## bare amorphous HfO2, etch step ClF3(g) → ClF (near the surface, with no covalent bond to it) + F (on 1 Hf) + F (on 1 O) (ClF3 breaking its Cl-F bond), 1.19 nm² cell
RPBE//r2SCAN+rVV10 results
remark: not checked against measurements; one patch of a glass that a learned potential made
energy of the same dissociation (from the separated reactants to its lowest product found, which may be bonded otherwise than in the equation): -1.95 eV

## fluorinated wurtzite ZnO(0001) at a bridging F density of 5.6 per square nanometre, etch step *ZnF + HCl(g) → *ZnF-Cl + H (on 1 F), where Cl is shared with Zn (HCl splitting its H-Cl bond), at a site with one Zn that starts bonded to O at 1.93, O at 1.93, O at 1.94 and F at 2.07 Å, 1.08 nm² cell
RPBE//r2SCAN+rVV10 results
remark: not checked against measurements; other bonds change too; the polar slab has an unscreened field
energy of the same dissociation (from the separated reactants to its lowest product found, which may be bonded otherwise than in the equation): -0.66 eV